DFT results

Calculations on Cu2SrSi2 (space group I4/mmm) (element: Cu) with r²SCAN yield a mean Cu 2p3/2 core-level shift due to screening of -0.06 eV.
Calculations on klockmannite CuSe with r²SCAN yield a mean Cu 2p3/2 core-level shift due to screening of 0.28 eV.
With r²SCAN, we obtain for Cu3SrTe3 (space group R3m) (element: Cu) a mean Cu 2p3/2 core-level shift due to screening of 0.42 eV.